First-principles data

- ordered Si0.5Ge0.5 in No. 187, neutral point defect V_Ge (site 1 of 3), 36-atom supercell: DFT (LDA) largest single-site spin moment (m_max) 0.001 μB
- cubic Cs2NaAlF6 in Fm-3m, (110) surface, 6.1 Å film: DFT-PBEsol electron affinity (EA) 1.64 eV
- Co2Se3, (0001) film, about 10 Å thick: OFR2 (remark: doubtful: the cells may differ in a second way, such as a distortion that only some of them made, so their differences needn't come from the stated change) E_vac − EF 4.71 eV
- CdCu2GeSe2Te2 in No. 5, point defect Si_Ge, site fraction 1/4: DFT-r2SCAN substitution energy -0.21 eV
- HfN3Y2 in No. 164: DFT-HSE06 electronic density of states near the Fermi level (within about 0.4 eV) 0.159 states/eV per atom
- AgMoPt2 in No. 123, (110) surface plane, film 5.9 angstroms in thickness: HISS+SOC calculated band gap Eg 0.00 eV
- Mg6CoSn2 in P-62m, neutral Sn-on-Mg antisite (8-fold site), 27-atom cell: optB86b-vdW electronic density of states near the Fermi level (within about 0.4 eV) 0.441 states/eV per atom, DOS spin polarization near EF -1.37 %, cell spin magnetic moment 0.358 μB, largest single-site spin moment (m_max) 0.203 μB
- Pt2S2Se4Sn in No. 156: r²SCAN+D3(BJ)-ATM calculated HOMO-LUMO gap 0.000 eV
- ordered ZrIn0.5Al0.5 in No. 119, (100) surface plane, film 8.3 angstroms in thickness: BLYP electronic density of states near the Fermi level (within about 0.2 eV) 0.839 states/eV per atom
- CMgNb2 in No. 8: WC (remark: doubtful: the average over energy may be far from the value at the Fermi level itself, and can even change the other way) electronic density of states near the Fermi level (within about 0.4 eV) 0.626 states/eV per atom
- indium titanate in No. 63, neutral point defect O_i, 48-atom supercell, elemental reference states: DFT-HSE06 formation energy E_f 1.19 eV
- C6Nb2Si3W in No. 156, neutral point defect Nb_W, 48-atom supercell, elemental reference states: SG4 (remark: doubtful: it includes the strain energy of another functional's geometry) formation energy E_f -1.10 eV
- GeTi2 in No. 140, point defect Al_Ge, site fraction 1/8: DFT-r2SCAN electronic density of states near the Fermi level (within about 0.4 eV) 0.639 states/eV per atom
- ordered Mg0.2Zn0.8S0.8Se0.2 in No. 44: DFT-PBEsol softest optical mode frequency at q = 0 (negative if unstable) 54.88 cm⁻¹
- B2C2Y in No. 140: r²SCAN+D3(BJ) average volume per atom 10.1 Å³ per atom
- GaSrZn in No. 44, neutral point defect V_Sr (16-fold site), 24-atom supercell, elemental reference states: rev-vdW-DF2 (remark: doubtful: it includes the strain energy of another functional's geometry) formation energy E_f 2.16 eV
- Al2Te6Zn3 in No. 146, neutral point defect Al_Zn, 33-atom supercell, elemental reference states: DFT-r2SCAN formation energy E_f 1.37 eV
- Ir2Ti3Zn3 in No. 189: rev-vdW-DF2 electronic density of states near the Fermi level (within about 0.4 eV) 0.643 states/eV per atom
- F8Ge2Zr in No. 12, isolated sheet, N = 2 layers: DFT-HSE06 calculated band gap Eg 5.87 eV
- ordered In0.125Ga0.75Al0.125N in No. 156, neutral point defect V_Ga (site 2 of 6), 48-atom supercell: r²SCAN+D4 cell spin magnetic moment 3 μB, largest single-site spin moment (m_max) 0.582 μB
- Mo2CrRuN4 in P-3m1, (10-10) surface, 4.9 Å film: DFT-r2SCAN electronic density of states near the Fermi level (within about 0.2 eV) 0.671 states/eV per atom
- W2Cr4GeSi in P4/mmm: DFT-r2SCAN net magnetic moment μ 0.52 μ_B/atom
- Au3CuIn2Sn3 in No. 156: vdW-DF-C09 electronic density of states near the Fermi level (within about 0.4 eV) 0.353 states/eV per atom
- V2GaC in R3m, (11-20) surface, 4.3 Å film: DFT-r2SCAN electronic density of states near the Fermi level (within about 0.2 eV) 0.335 states/eV per atom
- CGa2Mn2Sc2 in No. 12, (100) surface plane, film 8.7 angstroms in thickness: DFT-r2SCAN E_vac − EF 4.05 eV
- Hf2TaIr in P4/mmm, (110) surface, 9.2 Å film: DFT-PBEsol surface energy σ 2.09 J/m^2
- ordered UO2Br0.5Cl0.5, isolated sheet: DFT-PBEsol ionization potential (IP) 5.63 eV
- GeNaP in No. 186: DFT-PBEsol average volume per atom 21.4 Å³ per atom
- AuBa2Ge3In4 in No. 21, point defect Bi_Ge (4-fold site), site fraction 1/9: DFT-r2SCAN substitution energy 0.03 eV
- Al7Au16Ge in No. 123, far configuration: DFT-HSE06 electronic density of states near the Fermi level (within about 0.4 eV) 0.214 states/eV per atom
- CuIn5 in No. 140, point defect Au_Cu, site fraction 1/4: DFT-r2SCAN substitution energy -0.63 eV
- Au3Cu in I4/mmm, (100) surface, 5.9 Å film: HSE12s (remark: doubtful) electronic density of states near the Fermi level (within about 0.2 eV) 0.284 states/eV per atom